orthorhombic Si8TiV2Zr in C222
functional: WC
remark: doubtful: it includes the strain energy of another functional's geometry
energy of mixing from TiVSi4 and ZrVSi4 in the F222 structure: 3.551 meV/atom